| compound | space group | observed | theory | result |
|---|---|---|---|---|
| Ce2ZnSb4 | P-4m2 | - | r2SCAN | largest local moment 0.96 μ_B; μ_0M_s 0.00 T; abs(P(EF)) 0.00 %; E(lowest non-FM order) − E(FM) -12 meV per magnetic atom |
| Cr8Re | I4/mmm | - | r2SCAN | largest local moment 2.35 μ_B; μ_0M_s 0.00 T; abs(P(EF)) 0.00 %; E(lowest non-FM order) − E(FM) -213 meV per magnetic atom |
| EuCu3O4 | Pm-3n | - | r2SCAN+U | largest local moment 6.20 μ_B; μ_0M_s 0.51 T; abs(P(EF)) 100 %; E(lowest non-FM order) − E(FM) -17 meV per magnetic atom |
| LuNiO3 | P21/c | ordered moment = 1.4 μB (monoclinic P21/n, for Ni, larger-moment Ni site, charge-ordered) | r2SCAN+U | largest local moment 1.49 μ_B; μ_0M_s 0.23 T; E(lowest non-FM order) − E(FM) 24 meV per magnetic atom |